{"compound": "1T-HfS2", "space_group": "P-3m1", "system": "Al on Hf's site", "method": "HSE06", "d_min(Al–S), q = +1 [Å]": 2.28, "aluminum displacement from the lattice site in the +1 charge state [Å]": 0.47, "d_min(Al–S), q = -1 [Å]": 2.44, "aluminum displacement from the lattice site in the -1 charge state [Å]": 0.00}
{"compound": "2H-MoS2", "system": "Mo-site Al (Al_Mo)", "method": "HSE06", "d_min(Al–S), q = 0 [Å]": 2.39, "aluminum displacement from the lattice site in the 0 charge state [Å]": 0.02, "d_min(Al–S), q = -2 [Å]": 2.37, "aluminum displacement from the lattice site in the -2 charge state [Å]": 0.02}